Computed values

According to RPBE//r2SCAN+rVV10, the reaction O(g) → O(surface) on initially clean ZrN(100) after adsorption of 1.2 O atoms per nm² (in-plane supercell area: 0.84 nm2) (remark: not checked against measurements; a rebuilt layer, which a real surface needn't reach) has an average reaction energy from zero to this coverage of -6.11 eV. According to G0W0@ωB97X-D3(BJ)//ωB97X-D3(BJ), gaseous TaCl4(NC4H8) (name: tetrachloro(pyrrolidino)tantalum) (remark: not checked against measurements) has an ionization energy of occupied level 25, counted from the highest, degenerate levels grouped of 25.0 eV and an ionization energy of occupied level 26, counted from the highest, degenerate levels grouped of 28.8 eV. According to LDA + Kubo-Greenwood on PBEsol geometries, randomly placed I atoms on Rh sites in Rh [Fm-3m] (5.8 per 100 lattice sites, atoms at rest, averaged over directions) has a residual electrical resistivity of 24.7 μΩ·cm and a specific residual resistivity of the defects ρ0/c of 4.3 μΩ cm per % of sites. At the DFT-r2SCAN level, interstitial C paired with Si substituting for Mo in Mo [Im-3m] (108-site supercell, pair distance 2.40 Å, no shared host neighbors, C coordinated to 5 Mo) shows a change in relaxation volume upon pair formation of 0.8 Å³, a maximum host-atom displacement of 0.35 Å, a Bader charge on Si of -0.28 e, a nearest Si–Mo separation of 2.67 Å, a displacement of Si from the ideal lattice site of 0.11 Å and a Bader charge on C of -1.46 e. According to PBEsol on HSE06 geometries, vanadium substituting for Ga in monoclinic Ga₂O₃ (charge +1, spin 1/2, on the Ga site with 6 O at a mean 2.00 Å, about Cs symmetry, nucleus: Ga with 4 O at 1.82 to 1.87 Å, 3.32 Å from the atom with the most spin, mean of 2 alike) has a ⁶⁹Ga nuclear quadrupole coupling eQV_zz/h of 17.0 MHz and a spin-up minus spin-down electron count in the atom's Voronoi cell of 0.006 electrons. At the rev-vdW-DF2 level, the reaction COH* → CO* + H* on Al/Cu-terminated θ-CuAl2(101) (remark: not checked against measurements) shows a surface reaction energy ΔE, each adsorbate in its own cell of -0.71 eV. At the r2SCAN on HSE06 geometries level, the v_Y–Zr_Y pair in cubic Y₂O₃ (charge -1, spin 1/2, on the Y site with 6 O at a mean 2.28 Å and the Y site with 6 O at a mean 2.28 Å, about C1 symmetry, nucleus: Y with 6 O at 2.23 to 2.32 Å, 2.3 Å from the atom with the most spin) (remark: this charge is never the stable one) shows a spin-up minus spin-down electron count in the atom's Voronoi cell of -0.008 electrons. According to DFT-r2SCAN, CoSi₂ [Fm-3m] (fluorite, sheared on the (111) plane in the [11-2] direction, all other stresses relaxed to zero) (remark: past the first instability in r2SCAN) has a shortest Si–Si bond length at peak stress among bonds present in the unstrained crystal of 2.31 Å, a longest Si–Si bond length at peak stress (bonds as defined in the unstrained crystal) of 3.35 Å, a smallest cobalt–silicon separation at maximum stress between atoms that were neighbours at zero strain of 2.3 Å and a longest Co-Si distance at maximum stress among pairs that are neighbours in the undeformed lattice of 2.59 Å.